First-principles data

Calculations on YIr3 in R-3m, rhombohedral (r2SCAN structure) with HSE06 hybrid DFT yield a ballistic conductance per area (across the (0001) plane) of 0.484 ×10¹⁵ S/m², a ballistic conductance per area (across the (10-10) plane) of 0.455 ×10¹⁵ S/m², a ballistic conductance per area (across the (11-20) plane) of 0.455 ×10¹⁵ S/m² and a ballistic conductance per area (across the (10-11) plane) of 0.463 ×10¹⁵ S/m².
Calculations on substitutional As on Si sites at the CoSi(001)/TiN(111) interface (B20 CoSi, Ti-terminated TiN) (one solute atom per 1.15 nm², matched at 6:15 surface cells, rotated by 0°, TiN strained by 1.5% and -2.4%) with DFT (PBEsol) (remark: the same calculation in r2SCAN missed its lab check; an idealized interface, with no sites tried inside the TiN; the interface was relaxed in a higher electronic state; the conductor would break within itself first) yield a Rice-Wang change in the work of separation per solute atom (negative if embrittling) (solute on the TiN fracture surface) of 0.09 eV.
With r2SCAN meta-GGA, we obtain for the complex formed by a Ga monovacancy and a H interstitial in zinc-blende gallium monophosphide (in its lowest form at each charge) (remark: not checked against measurements) a relaxation volume (charge -2, Fermi level at the valence band top) of -6.9 Å³, a relaxation volume (charge -2, Fermi level at the conduction band bottom) of -0.7 Å³, a slope of the formation energy with tensile biaxial strain in the (001) plane (charge -2, Fermi level at the valence band top) of 43 meV/%, a slope of the formation energy with tensile strain under uniaxial stress along [110] (charge -2, Fermi level at the valence band top, minimum over orientations) of 12 meV/% and a slope of the formation energy with tensile strain under uniaxial stress along [110] (charge -2, Fermi level at the valence band top, maximum over orientations) of 30 meV/%.
Calculations on SrSnO3 with the perovskite structure ((001) film at -1% biaxial strain, space group P21/m, pseudocubic axes a ≤ b) with DFT (PBEsol) (remark: not checked against measurements) yield a lattice constant a of 4.004 Å, a lattice constant b of 4.004 Å, a lattice constant c of 4.079 Å, a volume per formula unit of 65.39 Å³, a mean bond angle at the anions that join octahedra of 155.7 degrees and a largest deviation of a cell angle from 90° of 0.2 degrees.
With r2SCAN ΔSCF, we obtain for a substitutional Si impurity at the As site in zinc-blende gallium monoarsenide in F-43m, cubic (charge -1, atom: Ga with 1 Si at 2.37 Å and 3 As at 2.47 Å, 2.4 Å from the defect) (remark: such values missed their lab check, which had only other elements; one k-point can split like atoms by about 0.3 eV) a core-level Ga 2p binding-energy shift (relative to the perfect crystal) of -0.60 eV, an initial-state part of the Ga 2p shift (relative to the perfect crystal) of -0.56 eV and a final-state (screening) part of the Ga 2p shift (relative to the perfect crystal) of -0.04 eV.
Calculations on the reaction [C4H9O3P]H* + HfCl4 → [C4H9O3P]HfCl3* + HCl at a full inhibitor layer of butylphosphonic acid (bound by BuPO3H2 → PC4H10O3* + ½ H2; 5.6 per nm²), less one molecule per cell, on bare TiN(100) (1.78 nm² cell) with rev-vdW-DF2//r2SCAN+rVV10 (remark: not checked against measurements; an unconfirmed saddle) yield a transition-state energy (relative to the separated reactants) of 1.51 eV and an activation barrier (from the adsorbed state) of 1.89 eV.
With HSE06 hybrid DFT, we obtain for As on Ga's site near the interface of Al2O3 on As-terminated In0.5Ga0.5As(001) (8.4 Å into the In0.5Ga0.5As from interface 2, the lower As-terminated (001) face of In0.5Ga0.5As against Al2O3, at a site bonded to 4 As) (remark: one site in one model; this method missed its lab check) a transition level above valence band of In0.5Ga0.5As (+2/+1) of 0.19 eV, a transition level below conduction band of In0.5Ga0.5As (+2/+1) of 0.33 eV, a transition level above valence band of amorphous Al2O3 (+2/+1) of 3.77 eV, a transition level below conduction band of amorphous Al2O3 (+2/+1) of 1.66 eV, a transition level above valence band of In0.5Ga0.5As (+1/0) of 0.45 eV and a transition level below conduction band of In0.5Ga0.5As (+1/0) of 0.07 eV.
With r2SCAN meta-GGA, we obtain for the 12 Ga atoms in a-In–Ga–Zn–O with cation ratio In:Ga:Zn = 3:1:2 (defect-free, quenched sample 3) (remark: not checked against measurements; a learned potential made the glass) a mean initial-state Ga 1s binding-energy shift (of the 10 bonded to 4 O, relative to the mean of all) of 0.03 eV.
With rev-vdW-DF2, we obtain for Al–Br bond scission of AlBr* to Al* + Br* over Mo(110) (remark: an earlier saddle may be higher; the saddle is mainly another motion than the bond's breaking) a Al-Br distance in the transition state (breaking bond) of 2.85 Å, a magnitude of the transition state's imaginary frequency (rigid slab) of 35 cm-1, a net Bader charge on the adsorbate in the transition state of -0.03 e and a zero-point correction to the forward barrier of -0.01 eV.
Calculations on the reaction InH3* → In vacancy + InH3(g) at a top In atom (originally bonded to 6 F) on (01-12) InF3 (1.17 nm² cell) with rev-vdW-DF2//r2SCAN+rVV10 (remark: not checked against measurements; a state may be metastable) yield a desorption energy of the etch product of 2.80 eV.
With PBEsol + Landauer transport, we obtain for the Σ3 (331)/(5 5 11) [1-10] asymmetric tilt grain boundary in rhodium, fcc phase (remark: the same calculation in r2SCAN missed its lab check) a specific resistance of 0.198 fΩ m², a mean electron reflection probability (incident from the (331) grain) of 30.5 %, a mean electron reflection probability (incident from the (5 5 11) grain) of 31.8 % and a Landauer conductance per area of 1.577 ×10¹⁵ S/m².
With ωB97M-V//PBE0-D3(BJ), we obtain for the gas-phase reaction ScCp2H → ScCp2 + H (remark: not checked against measurements) a bond dissociation enthalpy at 298 K of 283.1 kJ/mol, a Gibbs energy of reaction at 298 K and 1 bar of 247 kJ/mol, a Gibbs energy of reaction at 500 K and 1 bar of 223 kJ/mol and a Gibbs energy of reaction at 700 K and 1 bar of 200 kJ/mol.
Calculations on an O atom (bonded to 1 In, 1 Ga and 1 Zn; to 2 In, 1 Ga and 1 Zn without the defect; 3.16 Å from the defect) at interstitial H (charge -1; as a hydroxyl; nearest metals Ga at 2.5 Å, Zn at 2.7 Å, In at 2.8 Å, In at 3.1 Å and In at 3.1 Å) in a-InGaZnO4 at a low density of 4.75 g/cm³ with r2SCAN meta-GGA (remark: not checked against measurements; a learned potential made the glass; metals trap two of the electrons, and in HSE06 such forms are almost never as stable as charge +1; includes a lasting rearrangement of the glass; without the cell's charged background, about 0.2 eV higher per unit of positive charge; with the core hole its sign may differ) yield an initial-state O 1s binding-energy shift (relative to its element's mean in the defect-free film) of 0.59 eV and an initial-state O 1s binding-energy shift (relative to the same atom without the defect) of 0.04 eV.
Calculations on the reaction Hf(MeCp)2Me(OMe) → C14H19HfO* + H* (by C-H scission; Hf(MeCp)2Me(OMe) = methoxo(methyl)bis(methylcyclopentadienyl)hafnium) at a full inhibitor layer of butylphosphonic acid (bound by BuPO3H2 → PC4H10O3* + ½ H2; 5.7 per nm²), less one molecule per cell, on bare Ru(0001) (1.57 nm² cell) with optB88-vdW//r2SCAN+rVV10 (remark: not checked against measurements; a higher saddle may lie on the way; an unconfirmed saddle; the reference layer relaxed to a lower form) yield a transition-state energy (relative to the separated reactants) of 2.13 eV, an activation barrier (from the adsorbed state) of 3.22 eV and a shift of the transition-state energy by the inhibitor (inhibited less uninhibited surface, each at its best site) of 3.71 eV.
With PBE0-D3(BJ)//ωB97X-D3(BJ), we obtain for the AlCl(OCH2CF3) + Cl⁻ channel of DEA to gaseous AlCl2(OCH2CF3) (remark: not checked against measurements) a thermochemical threshold energy at 0 K of 1.44 eV.
Calculations on the reaction O-H* + Si(nPr)(OMe)3 → O-Si(nPr)(OMe)2* + MeOH (Si(nPr)(OMe)3 = trimethoxy(propyl)silane) on amorphous Ta2O5 with 4.7 OH per nm² (1.27 nm² cell, gas at 10 Pa) with transition-state theory on HSE06-D3(BJ)//r2SCAN+rVV10 (remark: r2SCAN+rVV10 missed its lab check on sticking probabilities; one patch of a glass that a learned potential made; other bonds change too; the saddle may be that of another motion; the slab has a lower form) yield a log10 of the net rate per site in s⁻¹, ignoring competing reactions (150 °C) of -0.5, a log10 of the net rate per site in s⁻¹, ignoring competing reactions (250 °C) of 0.1, a log10 of the net rate per site in s⁻¹, ignoring competing reactions (350 °C) of -0.6 and a log10 of the net rate per site in s⁻¹, ignoring competing reactions (450 °C) of -1.1.